low-density amorphous InGaZnO4 (5.53 g/cm³), O atom (of a hydroxyl; neighbours Zn at 1.99 Å (which has 4 O), Ga at 2.07 Å (5 O), In at 2.22 Å (3 O); H at 0.970 Å; 0.97 Å from the defect) at interstitial H (charge -1; as a hydroxyl; nearest metals Zn at 2.5 Å, Ga at 2.6 Å, In at 2.7 Å, Zn at 2.8 Å and Ga at 3.0 Å) by r²SCAN (remark: not checked against measurements; a learned potential made the glass; the structure isn't a minimum in HSE06; metals trap two of the electrons, and in HSE06 such forms are almost never as stable as charge +1; includes a lasting rearrangement of the glass; without the cell's charged background, about 0.2 eV higher per unit of positive charge; with the core hole its sign may differ) -> initial-state O 1s binding energy relative to the average for oxygen in the defect-free film 1.42 eV, initial-state O 1s core-level binding energy shift relative to the same atom in the defect-free structure 1.81 eV